DFT results

Formula & Symmetry & System & Functional & Near-Fermi-level density of states (DOS, window half-width ≈ 0.4 eV) [states/eV per atom] \\
\hline
Ti6CN5 & C2/m & - & LDA & 0.382 \\
Ge3Si2C & P3m1 & neutral Si on the C site (Si_C), 24-atom cell & GFN1-xTB (tight binding) & 0.171 \\
Ag4Al & R-3m & - & WC & 0.290 \\
H-phase Ti2AlN & - & Sn atom occupying a Ti lattice site (Sn_Ti), 1 in 16 & PBEsol & 0.434 \\